DFT results

MgMn₈Si₁₀O₃₀ (P1) / r2SCAN+U / manganese 3d occupation number per atom: 5.1 / VBM-referenced center of mass of the occupied Mn 3d partial DOS: -3.17 eV / silicon 3p occupation number per atom: 0.9 / VBM-referenced center of mass of the occupied Si 3p partial DOS: -6.31 eV / oxygen 2p occupation number per atom: 5.2 / VBM-referenced center of mass of the occupied O 2p partial DOS: -4.63 eV
BaAs₂Se₄ (Cc) / r2SCAN+rVV10 / barium 5p occupation number per atom: 6.0 / VBM-referenced center of mass of the occupied Ba 5p partial DOS: -13.03 eV / arsenic 4s occupation number per atom: 1.8 / VBM-referenced center of mass of the occupied As 4s partial DOS: -10.62 eV / arsenic 4p occupation number per atom: 2.9 / selenium 4p occupation number per atom: 4.5